Crystal	Space group	Theory	Result
NiCu5Al6	P-3m1	r2SCAN	ρ_calc 5.88 g cm⁻³; E_compound − E_competing phases 50 meV/atom; E_coh per atom 4.08 eV per atom; total DOS at the Fermi energy 0.22 per eV per atom
monoclinic Ca₂TiGeO₆	P2₁/c	r2SCAN	ρ_calc 4.58 g cm⁻³; E_compound − E_competing phases 20 meV/atom; E_coh per atom 5.95 eV per atom